Simulation summary

Task: estimate the DFT (PBEsol) result for the band of the symmetric Si-Cl stretch of Cl bonded to Si (mixed with the motion of the slab's own bonds; Si-Si stretch of Si bonded to three Cl and Si; one mode per cell) at the reacting site after the step SiCl2(g) + Cl* → SiCl3* (at a surface Si atom) on Cl-covered Si(001)-2×1 (2.4 nm² cell) (remark: not checked against measurements; the product may have lower forms; less sure, as it couples to atoms that were held).
Answer: IR intensity per cell from the dynamic dipole normal to the surface 2.5 km/mol

Q: What does r²SCAN+rVV10 give for the band of the antisymmetric N-C stretch of CH3 bonded to N (mixed with the rock of CH3 bonded to N; bend of OH bonded to Si; the lower in wavenumber of 2 such; one mode per cell) at the reacting site before the step O-Hf(C5H5)(NMe2)2* → O-HfH(C5H5)(NMe2)* + MeN=CH2 (earlier: HfCp(NMe2)3 binds at O-H and loses NMe2 as HNMe2) on hydroxylated (101) face of α-cristobalite SiO2 with 4.9 OH nm⁻² present as single silanols (slab model with a cell area of 1.6 nm²) (remark: not checked against measurements)?
A: The IR intensity per cell from the dynamic dipole normal to the surface is 4.5 km/mol.